ωB97M-V//r2SCAN+rVV10 predicts that the reaction SiH4 → SiH3* + H* on amorphous SiO<sub>2</sub> after drying, with exposed, strained Si and a free OH coverage of 1.4 per nm² (1.45 nm² supercell) (remark: r2SCAN+rVV10 missed its lab check on barriers; one patch of a glass that a learned potential made; the slab has a lower form) has an activation energy from the adsorbed state of 0.45 eV and a transition-state energy relative to the separated reactants of 0.11 eV.
RPBE ΔSCF on r2SCAN+rVV10 geometries gives a surface Ti atom (bonded to 5 N, and to I of the adsorbate; 0.1 Å below the adsorbate-free surface's top heavy atom; one of 4 alike) beside intact adsorbed HfI4 on bare TiN(100) (coverage 0.86 per nm²) (remark: its lab check passed, but had no case like this) a binding energy offset of the titanium 2p3/2 photoemission peak from the substrate's own peak of 0.00 eV.
LAK on r2SCAN geometries predicts that an H atom (neighbours Zn at 1.65 Å (which has 3 O), Ga at 1.85 Å (3 O); nearest O at 2.74 and 2.75 Å) at an O vacancy holding two H (charge 0; as two H on metals; the missing O was bonded to 1 Ga and 2 Zn; nearest metals Ga at 1.8 Å, Zn at 2.0 Å, Zn at 2.8 Å, In at 2.9 Å and Ga at 3.7 Å) in underdense amorphous InGaZnO<sub>4</sub> of density 4.75 g/cm³ (remark: such values missed their lab check, which had only other elements; a learned potential made the glass) has an electric quadrupole coupling constant C_Q of the ²H nucleus of 0.067 MHz and an EFG asymmetry parameter η of 0.12.
rev-vdW-DF2 predicts that the reaction AlH2(acac)* → AlH(acac)* + H* on Ni(111) (acac: acetylacetonate) (remark: this method puts whole depositions too far uphill; a bond is so stretched that an adsorbate may be little more than its pieces; a pose with a barely broken bond is lower) has a ΔE<sub>rxn</sub> (species adsorbed separately) of -0.84 eV.
HSE06-D3(BJ)//r2SCAN+rVV10 with a ωB97M-V cluster correction predicts that the etch step (*Si)2SiH2 → the surface without it + SiH2(g) (SiH2 leaving; once the site has reacted with 1 H2) on Si(100)-(2×1), with one H on each dimer atom (1.18 nm² cell) (remark: r2SCAN+rVV10 missed its lab check on barriers; no saddle was found) has an activation energy barrier of 4.80 eV.
RPBE predicts that δ-Ni<sub>2</sub>Al<sub>3</sub> (remark: not checked against measurements) has a resistivity–mean free path product for transport along a, constant-λ approximation of 12.3 ×10⁻¹⁶ Ω m², a product of bulk resistivity and electron mean free path for current along c, with constant mean free path of 19.3 ×10⁻¹⁶ Ω m² and a product of bulk resistivity and electron mean free path, averaged over current directions, with constant mean free path of 14.0 ×10⁻¹⁶ Ω m².
r2SCAN+rVV10 predicts that H<sub>2</sub> on the 0.25 ML fcc-O (2×2) precovered Ir(111) surface (coverage 0.98 per nm², reacted: split into 2 × H (on Ir), 1 H-H bond opened) has a shortest bond from adsorbate H to surface Ir of 1.58 Å.
B3LYP-D4/C-PCM gives the first transition state for cleavage of the Si–O bond in the SiO<sub>2</sub> cluster model Si(OSiH<sub>3</sub>)<sub>3</sub>-OH by H<sub>2</sub>F<sub>3</sub>⁻ in aqueous solution (3 further explicit waters, etchant at 1 mol/L, associative path; at this point: Si-F forms and H transfer) a Si-O bond distance (bond to the leaving group) of 1.717 Å, a magnitude of the imaginary wavenumber of 173 cm^-1, a silicon–fluorine separation along the forming bond of 2.182 Å and an angle of the bond being formed to the leaving-group bond of 178 °.
r2SCAN gives an O atom (bonded to 2 In and 2 Zn; 3.12 Å from the defect) at an O vacancy holding one H (charge +1; as H on metal; the missing O was bonded to 2 In and 1 Zn; nearest metals In at 2.0 Å, Zn at 2.1 Å, In at 2.2 Å, In at 3.1 Å and Zn at 3.7 Å) in In-Zn-O in the amorphous phase (In:Zn at. ratio 1:1) (remark: not checked against measurements; a learned potential made the glass; without the cell's charged background, about 0.2 eV higher per unit of positive charge; with the core hole its sign may differ) an O 1s BE shift (initial state only) vs. mean O BE of the defect-free film of 0.47 eV and an O 1s binding energy shift without final-state effects, relative to the same atom in the absence of the defect of -0.06 eV.
r2SCAN gives interstitial Ge (Ge<sub>i</sub>) diffusion in zinc-blende GaAs in F-43m, no. 216 (path: the lowest for long-range travel, charge +2) (remark: a rival form or path lies close; this method missed its lab check) an activation energy for migration under hydrostatic strain, volume change -1.5% of 1.403 eV, an activation energy for migration under hydrostatic strain, volume change +1.5% of 1.277 eV, a migration energy at -2% biaxial strain in the (001) plane for the most favorable orientation of 1.386 eV, an activation energy for migration in the most favorable orientation, uniaxially stressed along [110] to -1% strain of 1.321 eV and an activation energy for migration in the most favorable orientation, uniaxially stressed along [110] to +1% strain of 1.261 eV.
r2SCAN on r2SCAN+rVV10 geometries predicts that adsorbed atomic O on bare β-Si3N4(0001) (coverage 0.67 per nm²) (remark: the surface is metastable, as it has a lower form; a bond of the surface opens) has an E<sub>vac</sub>(with adsorbate) − E<sub>vac</sub>(without adsorbate) of -0.05 eV.
PBE0-D3(BJ) gives the gas-phase reaction GeH3(OMe) → GeH4 + HCHO (remark: not checked against measurements) a heat of reaction at 298 K (ΔH, negative if exothermic) of 109.8 kJ mol⁻¹ and a molar reaction entropy Δ_rS_m at 298 K and 1 bar of 128 J/(mol K).
ωB97M-V//r2SCAN+rVV10 gives phenol adsorbed on hydroxylated monoclinic ZrO2(-111), with 4.5 bridging OH per nm² (adsorbed without dissociation, 0.75/nm²) (remark: not checked against measurements; at best metastable, as a reacted form is lower in r2SCAN+rVV10; a bond of the surface opens) an E<sub>ads</sub> (negative for stable adsorption) of -1.60 eV.
scalar-relativistic r2SCAN gives the phosphorus–krypton neutral-atom pair in isolation (lowest-energy state found, with respect to the isolated atoms) (remark: not checked against measurements) a V(r = 1.1 Å) of 77.07 eV, a V(r = 1.2 Å) of 51.93 eV, a V(r = 1.3 Å) of 34.81 eV, a V(r = 1.4 Å) of 23.34 eV, a V(r = 1.5 Å) of 15.74 eV and a V(r = 1.6 Å) of 10.72 eV.
HSE06 gives t-Hf<sub>0.5</sub>Zr<sub>0.5</sub>O<sub>2</sub> (space group P42/nmc) co-doped with 3.12% Al and 3.12% Sc on cation sites plus 1.56% compensating V_O per O site (no applied stress, one SQS realization with cell contents Hf<sub>15</sub>Zr<sub>15</sub>AlScO<sub>63</sub>) (remark: not checked against measurements; the tetragonal cell is distorted, and is tetragonal only on average) a shortest axis of the pseudocubic unit cell of 5.065 Å, an intermediate pseudocubic lattice parameter of 5.078 Å and a pseudocubic long-axis length of 5.180 Å.
scalar-relativistic ωB97M-V predicts that the silver–osmium neutral-atom pair in isolation (lowest-energy state found, with respect to the isolated atoms) (remark: not checked against measurements; lacks spin-orbit coupling, which matters here) has a V(r = 1.8 Å) of 7.490 eV, a V(r = 2 Å) of 2.299 eV, a V(r = 2.2 Å) of -0.034 eV and a V(r = 2.4 Å) of -0.938 eV.
rev-vdW-DF2 gives a single Zn dopant replacing a host atom 3.7 Å under the Cu(110) surface (remark: this method missed its lab check on pure metals) a Zn-for-Cu substitution energy vs. solid zinc and copper of -0.21 eV.
HSE06 on r2SCAN geometries gives an O atom (bonded to 2 In, 1 Ga and 1 Zn at 2.03 to 2.18 Å) in a-In–Ga–Zn–O with cation ratio In:Ga:Zn = 5:1:3 (pristine, quenched model 3) (remark: such values missed their lab check; a learned potential made the glass) an oxygen-17 quadrupolar coupling C_Q of -2.61 MHz.
PBEsol predicts that cubic Ta in Im-3m, no. 229 (tensile loading in the [100] direction, uniaxial stress state) has a tensile stress (true) at 15% extension of 14.8 GPa, a tensile stress (true) at 16.7% extension of 15.1 GPa, a tensile stress (true) at 17.5% extension of 15.1 GPa, a tensile stress (true) at 18.8% extension of 14.6 GPa and a tensile stress (true) at 20% extension of 13.6 GPa.
r2SCAN+rVV10 gives a C atom (in C8H12Pt; bonded to H, 2 C and Pt) of reacted Pt(MeCp)Me3 (split into C8H12Pt (on Al and Ru), CH3 (on Al and Ru) and H (on Ru)) on bare RuAl(110) (coverage 1.00 per nm²) (remark: other products may be lower) a C–H bond length of 1.09 Å, a minimum C–C bond length of 1.44 Å, a length of the longest carbon–carbon bond of 1.47 Å, a C–Pt bond length of 2.13 Å and a vertical distance above the highest heavy atom of the adsorbate-free surface of 3.4 Å.
B2GP-PLYP-D3(BJ)//ωB97X-D3(BJ) gives electron-induced heterolytic cleavage of gas-phase TaH into the Ta cation and the H anion (remark: not checked against measurements; includes a large, rough spin-orbit shift; a ground state's spin is unsure; an atom's spin-orbit lowering may be too small) a 0 K thermochemical limit for the reaction of 9.38 eV.
r2SCAN+rVV10 gives one Cu atom on defect-free freestanding single-layer 1T-HfS<sub>2</sub> (at its adsorption site) (remark: this method missed its lab check) a d<sub>⊥</sub> from the sheet mid-plane of 1.93 Å.
HSE06 gives interstitial O in amorphous In-Zn oxide (In:Zn = 2:1) (at a site where it rests at charge 0 as a peroxide ion, with O bonded to Zn at 2.08 Å, In at 2.18 Å, In at 2.44 Å, and O bonded to In at 2.26 Å, In at 2.27 Å) (remark: a learned potential made the glass; not checked against measurements, and a related check on crystals missed; a single hole may be bound too weakly; one site in one model; includes a lasting rearrangement of the glass) a trap depth E<sub>c</sub> − E<sub>t</sub> (0/1-) of 0.32 eV, a trap depth E<sub>c</sub> − E<sub>t</sub> (1-/2-) of 1.28 eV, a trap level E<sub>t</sub> − E<sub>v</sub> (0/1-) of 1.63 eV and a trap level E<sub>t</sub> − E<sub>v</sub> (1-/2-) of 0.67 eV.
ωB97M-V/SMD//B3LYP-D4 predicts that the reaction of water with Si(OH)<sub>3</sub>–C(SiH<sub>3</sub>)<sub>3</sub> (model compound for SiC or SiCO) that cleaves the Si–C linkage in aqueous solution (+3 explicit H2O, pure H2O, direct, no adduct) (remark: this method missed its lab check) has a gas-phase electronic contribution to the activation free energy at 25 °C of 80.6 kJ mol⁻¹, an implicit solvation contribution to the free energy barrier at 25 °C of -7.9 kJ mol⁻¹, a ZPE correction to the activation free energy at 25 °C of 7.8 kJ mol⁻¹, a finite-temperature enthalpy correction to the Gibbs free energy barrier (without ZPVE) at 25 °C of -3.0 kJ mol⁻¹ and an entropic component of the activation free energy (−TΔS, 25 °C) of 48.9 kJ mol⁻¹.
r2SCAN-D4//PBE0-D3(BJ) gives the gas-phase reaction GeCl3I → GeCl2I + Cl a bond dissociation enthalpy (BDE) at 298 K of 346.7 kJ mol⁻¹.
r2SCAN on HSE06 geometries gives a defect pair of Si-site Al and a N vacancy (Al<sub>Si</sub>–V<sub>N</sub>) in orthorhombic Si<sub>2</sub>N<sub>2</sub>O in Cmc2<sub>1</sub>, no. 36 (charge +1, spin 1/2, about C1 symmetry, nucleus: O with 2 Si at 1.59 to 1.67 Å, 3.65 Å from the atom with the most spin) (remark: this charge is never the stable one; not fully relaxed; in a test radical the isotropic part was over 25% off the all-electron value) an isotropic part of the ¹⁷O hyperfine tensor of -45.5 MHz and a ¹⁷O anisotropic hfi parameter (A∥ − a)/2 of -4.97 MHz.
ωB97M-V//ωB97X-D3(BJ) gives ion-pair production in the gas phase (e + SiHBrI → SiHBr⁺ + I⁻ + e) (remark: not checked against measurements) a 0 K thermochemical limit for the reaction of 7.79 eV.
ωB97M-V/C-PCM//B3LYP-D4 gives the aqueous oxidation of the Si-H bond of Si(OSiH3)(SiH3)(OH)-H (a cluster model of silicon with oxygen) by peracetic acid (3 further explicit waters, etchant at 1 mol/L, multistep oxidation) (remark: this method missed its lab check) a ΔG(separated reactants → reactant complex) at 25 °C of 22.1 kJ mol⁻¹, a Gibbs free energy of the first transition state (Si-O bond formation and 2 H transfers) relative to the separated reactants at 25 °C of 76.6 kJ mol⁻¹, a Gibbs free energy of the intermediate (adduct) relative to the separated reactants at 25 °C of 68.5 kJ mol⁻¹, a TS2 free energy relative to the sum of the isolated reactants (H-O forms as Si-H and O-O break with H transfer, T = 25 °C) of 101.0 kJ mol⁻¹ and a Gibbs energy ΔG of the post-reactive complex relative to the reactants at infinite separation (25 °C) of -430.8 kJ mol⁻¹.
r2SCAN-D4//ωB97X-D3(BJ) gives gaseous HfCl4(SMe2) (name: tetrachloro(dimethyl sulfide)hafnium) (remark: not checked against measurements) a vertical ionization potential of 9.52 eV, an adiabatic ionization energy (AIE) of 8.76 eV, a vertical electron affinity of 0.42 eV, an EA_adiab of 0.81 eV and a vertical detachment energy (VDE) of the anion of 1.55 eV.
r2SCAN predicts that interstitial Si (Si<sub>i</sub>) in orthorhombic Ni<sub>2</sub>Si in Pnma, no. 62 (remark: not checked against measurements; its lowest form is Si on Ni's site plus Ni interstitial) has an activation volume of migration along the c axis of 1.1 Å3, a ν* (Vineyard), ∥ c of 42 THz and a magnitude of the imaginary frequency at the saddle point along c of 2.0 THz.
r2SCAN + transition-state theory gives a-In<sub>2</sub>O<sub>3</sub> containing one V_O (remark: a learned potential made the glass; not checked against measurements) a sample-to-sample σ of the diffusion activation energy E<sub>a</sub>(D), charge +2, temperature range 100–400 °C of 0.26 eV.
transition-state theory on r2SCAN+rVV10 predicts that the reaction Ru(tmm)(CO)3 → C7H5O3Ru* + H* (by C-H scission; Ru(tmm)(CO)3 = tricarbonyl(trimethylenemethane)ruthenium) at a full inhibitor layer of acetic acid (bound by AcOH → C2H3O* + O* + ½ H2; 3.9 per nm²), less one molecule per cell, on bare molybdenum(110) (cell footprint 1.54 nm², gas pressure set to 10 Pa) (remark: not checked against measurements; no path to this product was searched; with estimated vibrations) has a log10 of the backward rate constant (s⁻¹) at 250 °C of 1.7.